- LaCoO3 (R-3c): DFT-r2SCAN crystallographic density D_x 7.41 g/cc; vs experimental value: density = 7280 kg/m³, or 7.28 g/cm³ (298 K, from lattice constants)
- Ba3Ge3Sr2 (P1): DFT-r2SCAN crystallographic density D_x 4.64 g/cc, energy above the lowest-energy combination of other phases 48 meV per atom, cohesive energy E_c 3.30 eV per atom, total DOS at the Fermi energy 0.35 per eV per atom
- ThCO4 (I41/amd): DFT-r2SCAN crystallographic density D_x 7.31 g/cc, energy above the lowest-energy combination of other phases 255 meV per atom, cohesive energy E_c 6.73 eV per atom
- HgNa2S2 (Pnnm): r2SCAN+rVV10 crystallographic density D_x 4.21 g/cc, energy above the lowest-energy combination of other phases 22 meV per atom, cohesive energy E_c 2.73 eV per atom
- H2NaPd2 (I4/mmm): DFT-r2SCAN crystallographic density D_x 7.23 g/cc, energy above the lowest-energy combination of other phases 73 meV per atom, cohesive energy E_c 2.95 eV per atom, total DOS at the Fermi energy 0.17 per eV per atom
- Li2O4SiZn (Pmn21): DFT-r2SCAN crystallographic density D_x 3.54 g/cc, energy above the lowest-energy combination of other phases -36 meV per atom, cohesive energy E_c 5.08 eV per atom
- AlCLa3 (Pm-3m): DFT-r2SCAN crystallographic density D_x 5.32 g/cc, energy above the lowest-energy combination of other phases 37 meV per atom, cohesive energy E_c 4.88 eV per atom, total DOS at the Fermi energy 0.62 per eV per atom
- alpha-O5PTa: DFT-r2SCAN crystallographic density D_x 5.84 g/cc, energy above the lowest-energy combination of other phases 20 meV per atom, cohesive energy E_c 6.44 eV per atom
- Ba2SbI (R-3m): r2SCAN+rVV10 crystallographic density D_x 4.81 g/cc, cohesive energy E_c 3.85 eV per atom
- Ca2NNa (R-3m): r2SCAN+rVV10 crystallographic density D_x 1.82 g/cc, energy above the lowest-energy combination of other phases 16 meV per atom, cohesive energy E_c 3.27 eV per atom, total DOS at the Fermi energy 0.31 per eV per atom
- HPd3TiZn2 (Cmmm): DFT-r2SCAN crystallographic density D_x 9.17 g/cc, energy above the lowest-energy combination of other phases 201 meV per atom, cohesive energy E_c 3.58 eV per atom, total DOS at the Fermi energy 0.44 per eV per atom
- BaCd2FRh (I4/mmm): DFT-r2SCAN crystallographic density D_x 6.78 g/cc, energy above the lowest-energy combination of other phases 141 meV per atom, cohesive energy E_c 3.42 eV per atom, total DOS at the Fermi energy 0.46 per eV per atom